* gadolinium phosphide (GdP5) (P21/m, #11), U: 5, valence: 3: r2SCAN+U, with Gd³⁺ and U = 5 eV position of the highest occupied 4f level (r2SCAN+U) -8.0 eV, lowest-lying empty 4f level position calculated with r2SCAN + Hubbard U 3.8 eV
* YbAlF5 (C2/c), U: 5, valence: 2: r2SCAN+U, with Yb²⁺ and U = 5 eV position of the highest occupied 4f level (r2SCAN+U) 5.4 eV
* YbAg4 (I4/m), U: 5, valence: 2: r2SCAN+U, with Yb²⁺ and U = 5 eV position of the highest occupied 4f level (r2SCAN+U) -1.1 eV
* intermetallic PrPt (Cmcm, #63), U: 5, valence: 3: r2SCAN+U, with Pr³⁺ and U = 5 eV position of the highest occupied 4f level (r2SCAN+U) -4.5 eV, lowest-lying empty 4f level position calculated with r2SCAN + Hubbard U 1.6 eV
* ytterbium zinc germanide (YbZnGe) (P63mc, #186), U: 5, valence: 2: r2SCAN+U, with Yb²⁺ and U = 5 eV position of the highest occupied 4f level (r2SCAN+U) -1.1 eV
* gadolinium rhenium hydride (GdReH9) (P-6m2, #187), U: 5, valence: 3: r2SCAN+U, with Gd³⁺ and U = 5 eV position of the highest occupied 4f level (r2SCAN+U) -9.7 eV, lowest-lying empty 4f level position calculated with r2SCAN + Hubbard U 2.3 eV
* intermetallic La2Yb (I4/mmm, #139), U: 5, valence: 2: r2SCAN+U, with Yb²⁺ and U = 5 eV position of the highest occupied 4f level (r2SCAN+U) -1.6 eV